crystal; space group; system; functional; remark; net spin on the atom (in its Voronoi cell) [electrons]
ordered Hf0.5Zr0.5O2; Pc, #7; nearest-neighbor C_{O}–C_{O} pair, polar orthorhombic phase, Hf and Zr in alternate (001) planes, charge -1, spin 1/2, on the O site with 2 Hf and 2 Zr at a mean 2.19 Å and the O site with 2 Hf and 2 Zr at a mean 2.19 Å, about C1 symmetry, nucleus: Hf with 6 O at 2.04 to 2.28 Å and 1 C at 2.48 Å, 3.55 Å from the atom with the most spin, mean of 2 alike; r2SCAN on HSE06 geometries; this charge is never the stable one; 0.066
HfO2; Pca21; Si on Hf's site next to interstitial O, charge -1, spin 1/2, about C1 symmetry, nucleus: Hf with 8 O at 2.12 to 2.44 Å, 2.26 Å from the atom with the most spin; r2SCAN on HSE06 geometries; "this charge is never the stable one; the electron may be partly the host's own"; -0.009